Calculated properties

According to PBE+U, Mn5LiO8 (R3m) has a maximum local spin moment of 4.550 Bohr magnetons.